The reaction Ru(chd)(CO)3 → Ru(chd)(CO)2* + CO (Ru(chd)(CO)3 = tricarbonyl(1,3-cyclohexadiene)ruthenium) on amorphous SiO2 film surface with an areal OH density of 4.1/nm² (A = 1.45 nm² per cell) was studied in optB88-vdW//r2SCAN+rVV10 (remark: not checked against measurements; one patch of a glass that a learned potential made; the slab has a lower form), where its reaction energy from the separated reactants to the adsorbed products equals 0.49 eV, its ΔE, separated reactants → separated products equals 0.65 eV and its product desorption energy equals 0.16 eV.

the reaction Mo((CH3)3CN)* + O* → Mo(CH3C(CH2)(CH3)N)* + OH* on Mo(110) was studied in r2SCAN+rVV10//rev-vdW-DF2 (remark: this method puts whole depositions too far uphill; a bond is so stretched that an adsorbate may be little more than its pieces; a ligand is bound by another atom than usual), where its energy change of the surface reaction, each species adsorbed on its own equals 0.90 eV.

The reaction Si-O + HF → Si-F + H-O of one molecule with one Si-O bond in methyl-terminated OSG (SiCOH) with Me/Si = 1.0 (Si22C22O33H66 cell) (one site picked for a low-lying TS, d(Si–O) = 1.64 Å, ∠Si–O–Si = 137°, attacked Si bound to 2 O + 2 C, leaving O to 2 Si) was studied in rev-vdW-DF2 on r2SCAN+rVV10 geometries (remark: the same calculation in r2SCAN+rVV10 missed its lab check on reaction energies; the glass is a bond-switching model), where its ΔE_rxn (vs. free molecule + empty glass, negative = favourable) equals -0.20 eV.

The reaction O-[C4H12NSi]* + HfCp(NMe2)3 → O-Hf(C5H5)(NMe2)2* + [C4H12NSi]NMe2 (HfCp(NMe2)3 = (cyclopentadienyl)tris(dimethylamido)hafnium) at a full inhibitor layer of bis(dimethylamino)dimethylsilane (bound by SiMe2(NMe2)2 + H* → SiC4H12N* + C2H7N; 1.7 per nm²) on amorphous HfO2 film surface with an areal OH density of 6.7/nm² (A = 1.19 nm² per cell) was studied in HSE06-D3(BJ)//r2SCAN+rVV10 (remark: not checked against measurements; one patch of a glass that a learned potential made; other bonds change too), where its reaction energy from the separated reactants to the adsorbed products equals -0.36 eV and its ΔE, separated reactants → separated products equals -0.08 eV.

The reaction O-H* + SiH3(NiPr2) → O-SiH3* + HNiPr2 (first ligand exchange) on OH-covered a-InGaZnO4 with 6.9 OH nm⁻² (A = 1.16 nm² per surface cell) was studied in ωB97M-V//r2SCAN+rVV10 (remark: not checked against measurements; one patch of a glass that a learned potential made; the by-product is still bonded), where its energy change from separated reactants to products still adsorbed on the surface equals -1.21 eV and its E_des of the gaseous product equals 0.43 eV.

The etch step *IrBr2 + *Br → IrBr3(g) (the Ir is an adatom, and takes Br from the terrace) on Ir(111) with 3.9×10¹⁴ Br/cm² on its terrace (surface area of 1.02 nm² per cell) was studied in rev-vdW-DF2//r2SCAN+rVV10 (remark: not checked against measurements; a structure isn't fully relaxed), where its reaction energy with the product kept adsorbed in its lowest-energy geometry found equals -0.04 eV.

CH2CCHCH* dissociation to CHCHCCH* + H* at the (111) surface of rhodium was studied in optB88-vdW//rev-vdW-DF2 (remark: not checked against measurements), where its energy change of the surface reaction, each species adsorbed on its own equals 0.01 eV.

the dissociation of SiH2Br* into SiH2* and Br* on Si-terminated hexagonal MoSi2(10-11) was studied in rev-vdW-DF2 (remark: not checked against measurements; the surface itself rearranges), where its energy change of the surface reaction, each species adsorbed on its own equals -0.71 eV.

the reaction W(CH3C(CH2)(CH3)N)((CH3)3CN)(N(CH3)2)2* → W((CH3)3CN)(N(CH3)2)2* + CH3C(CH2)(CH3)N* on Si-terminated tetragonal WSi2(112) was studied in r2SCAN+rVV10//rev-vdW-DF2 (remark: this method puts whole depositions too far uphill), where its energy change of the surface reaction, each species adsorbed on its own equals -1.23 eV.

the reaction Co(CH2CHCH2)(CO)2* → Co(CH2CHCH2)(CO)* + CO* on Al/Co-terminated CoAl(110) was studied in rev-vdW-DF2 (remark: this method puts whole depositions too far uphill), where its energy change of the surface reaction, each species adsorbed on its own equals -0.25 eV.

the reaction cyclo[CH2CH2CH2CH2CH]* → cyclo[CH2CH2CH2CHCH]* + H* on Si-terminated MnP-type RhSi(011) (axes b < a < c) was studied in optB88-vdW//rev-vdW-DF2 (remark: not checked against measurements), where its energy change of the surface reaction, each species adsorbed on its own equals 0.47 eV.

Within RPBE//rev-vdW-DF2, the reaction Ir(C2H4)(Cp)* → Ir(C2H4)* + (Cp)* on Si-terminated IrSi(011) (axes b < a < c) (remark: this method puts whole depositions too far uphill) is found to have an energy change of the surface reaction, each species adsorbed on its own of -0.16 eV.

The reaction OH* + HCOOH → O2CH* + H2O on amorphous Al2O3 film surface with an areal OH density of 7.2/nm² (A = 1.11 nm² per cell) was studied in optB88-vdW//r2SCAN+rVV10 (remark: not checked against measurements; one patch of a glass that a learned potential made; the slab has a lower form), where its reaction energy from the separated reactants to the adsorbed products equals -1.22 eV.

Within rev-vdW-DF2, the ε-TaN(10-11) surface reaction Ta(NH2)Br2(ad) + H(ad) → Ta(NH2)Br(ad) + HBr(ad) (N termination) (remark: this method puts whole depositions too far uphill) is found to have an energy change of the surface reaction, each species adsorbed on its own of 2.12 eV.

The etch step *Al + *F → AlF(g) (the Al is an adatom, and takes F from the terrace) on Al(111) with 0.9×10¹⁴ F/cm² on its terrace (surface area of 1.10 nm² per cell) was studied in RPBE//r2SCAN+rVV10 (remark: not checked against measurements), where its net reaction energy after product desorption equals 0.43 eV, its reaction energy to the adsorbed products, before desorption equals -0.12 eV, its desorption energy (E_des) of the gas-phase product equals 0.55 eV, its reaction energy with the product kept adsorbed in its lowest-energy geometry found equals -0.60 eV and its E_des of the product from its lowest-energy adsorbed state found equals 1.03 eV.

Within r2SCAN+rVV10, the ligand transfer Cl* + H(Me2amd) → Me2amd* + HCl (Me2amd = N,N'-dimethylacetamidinate), which hands Me2amd to a top Cu atom (originally bonded to 4 Cl) on CuCl2(001) (1.67 nm² cell) (remark: not checked against measurements; a lower magnetic state may exist; a surface atom is also pulled from its site; its electronic state is in doubt; the product has a lower form) is found to have an E_rxn, isolated reactants to isolated products of 1.58 eV and a desorption energy (E_des) of the gas-phase product of 0.16 eV.